r²SCAN+rVV10 gives C4H2Cl2N4O3 (P21/c) an E(VB) − E(VB−1) of 0.00 eV.
DFT (r2SCAN) predicts that Y2PtZn3 (Pmm2) has a bare intraband plasma frequency ħω_p of 4.49 eV, a smallest principal Drude plasma energy ħω_p of 4.10 eV, a lowest plasmon energy of 12.86 eV, a −ε′/ε″ (633 nm) of 0.87, a solar absorptance of an opaque sample of 31 % and a VLT (10 nm film) of 38 %.
r²SCAN+rVV10 gives C17H20Br2O (P21) a V_zz(O) of -17.0 ×10²¹ V/m², a η of the EFG at O of 0.34, a size of the O NMR quadrupolar coupling C_Q of 10.5 MHz and a maximum oxygen nuclear quadrupole resonance (NQR) frequency of 3.09 MHz.
r²SCAN+rVV10 gives CaLa2YBi4 (P2/m) a mean imaginary part of the interband dielectric function from 800 to 2500 nm of 16.
DFT (r2SCAN) gives TiIrPtZn (F-43m) a mean atoms-in-molecules (AIM) charge on Ti of 1.63 e, a mean atoms-in-molecules (AIM) charge on Ir of -1.11 e, a mean atoms-in-molecules (AIM) charge on Pt of -1.06 e and a mean atoms-in-molecules (AIM) charge on Zn of 0.54 e.
DFT (r2SCAN) gives MgCu4Al8 (I4/mmm) a Cu 3d electron count per atom (filled states) of 9.7, an occupied Cu 3d band centre relative to E_F of -4.40 eV, an Al 3p electron count per atom (filled states) of 2.5 and an occupied Al 3p band centre relative to E_F of -4.44 eV.
r²SCAN+U predicts that Li4CrSbO6 (C2) has a shortest Cr–O bond length of 1.99 Å, a shortest Sb–O bond length of 1.99 Å and a shortest Li–O bond length of 2.06 Å.
DFT (r2SCAN) gives La3RhGa3Si2 (P-62m) a shortest Rh–Ga bond length of 2.73 Å, a shortest Ga–Si bond length of 2.87 Å and a shortest La–Rh bond length of 2.94 Å.
DFT (r2SCAN) gives TiNbGaAl (Pmmm) an elastic constant C11 of 170 GPa, an elastic constant C12 of 130 GPa, an elastic constant C13 of 121 GPa, an elastic constant C22 of 189 GPa, an elastic constant C23 of 114 GPa and an elastic constant C33 of 191 GPa.
r²SCAN+rVV10 gives Ba5Sb2P (Pnma) a mean atoms-in-molecules (AIM) charge on Ba of 1.14 e, a mean atoms-in-molecules (AIM) charge on Sb of -1.90 e and a mean atoms-in-molecules (AIM) charge on P of -1.92 e.
r²SCAN+rVV10 gives orthorhombic Sb2Se3 (Pnma) a formation energy of -0.2 eV/atom. Experimentally, Sb2Se3 (Pnma) has a formation enthalpy of -128.7 kJ/mol, or -0.2668 eV/atom (298.15 K, weighted average of two determinations, calorimetry).
DFT (r2SCAN) gives Mg3NiIn (Pmma) a V_zz(Ni) of 1.35 ×10²¹ V/m², a η of the EFG at Ni of 0.75, a size of the Ni NMR quadrupolar coupling C_Q of 5.27 MHz, a maximum nickel nuclear quadrupole resonance (NQR) frequency of 2.87 MHz, a V_zz(In) of 1.21 ×10²¹ V/m² and a η of the EFG at In of 0.94.
DFT (r2SCAN) gives Y2MnPd3Si4 (P-4m2) a maximum spin moment within an atomic sphere of 3.55 μ_B.
DFT (r2SCAN) gives Zr5NbRh4 (P4/mmm) a resistivity × MFP, worst axis of 31.6 ×10⁻¹⁶ Ω m².
DFT (r2SCAN) predicts that BaMg2In (P4/nmm) has a Ba 5d contribution to N(E_F) in states per eV per Ba atom of 0.71, an In 5s contribution to N(E_F) in states per eV per In atom of 0.019 and an In 5p contribution to N(E_F) in states per eV per In atom of 1.06.
r²SCAN+rVV10 predicts that SrGa2Te2Se2 (Cccm) has a V_zz(Sr) of -2.16 ×10²¹ V/m², a η of the EFG at Sr of 0.99, a size of the Sr NMR quadrupolar coupling C_Q of 16.0 MHz, a maximum strontium nuclear quadrupole resonance (NQR) frequency of 2.44 MHz, a V_zz(Ga) of -1.94 ×10²¹ V/m² and a η of the EFG at Ga of 0.19.